First-principles data

Q: What does DFT-r2SCAN give for intermetallic HfIrCuAl (F-43m, No. 216)?
A: The e-ph coupling constant is 0.924 and the electron mean free path at 300 K is 2.319 nm.

Task: estimate the DFT-PBEsol result for chalcopyrite SnMgP2 (+2.4% uniaxial strain parallel to [110]) (remark: without LO-TO splitting).
Answer: highest-frequency Γ mode without LO–TO splitting 352 cm⁻¹

Task: estimate the DFT (LDA) result for ordered Cd0.5Zn0.5S0.5Se0.5 (P6_3mc, No. 186).
Answer: volume per atom 23 Å³ per atom

Task: estimate the DFT-r2SCAN result for Ga2Se2Te (I4_1md, No. 109) (-1% uniaxial strain parallel to [001]).
Answer: calculated bandgap energy 2.1 eV